Simulation summary

Compound & Space group & Case & Theory & Remark & Result \\
\hline
Cs2 Ge1 Te4 Zn1 & I$\bar{4}$2m, tetragonal & - & r²SCAN+rVV10 & - & theoretical density 5.22 g/cm³; cohesive energy per atom 2.90 eV/atom \\
Gd1 In17 S9 Se9 & P3m1, trigonal & - & r²SCAN+rVV10 & the magnetic order is undecided & magnetization M 0.19 μB per atom \\
S2 Si5 & P$\bar{4}$m2, tetragonal & - & HSE06 hybrid DFT & - & calculated minimum direct energy gap 0.90 eV \\
Lu7ZrNiCuGe6 & P-1 & (010) surface & RPBE & - & adsorption energy of intact N$_{2}$ (RPBE) -1.40 eV \\
(21$\bar{3}$1) Be1 O4 Si1 Zn1 surface & R3, rhombohedral & - & r2SCAN meta-GGA & - & surface energy 1.28 J/m² \\
B2 Fe2 Ga1 & I4$_{1}$/amd, tetragonal & - & r2SCAN meta-GGA & - & magnetization M 0.60 μB per atom \\
N3 O2 Zr8 & C2/m, monoclinic & neutral nitrogen vacancy, under nitrogen-rich conditions & r2SCAN meta-GGA & - & E$_{form}$ 3.31 eV \\
pyrochlore Y$_{2}$Zr$_{2}$O$_{7}$ & - & - & DFT (PBEsol) & - & G-modulus 93 GPa; elastic modulus 237 GPa \\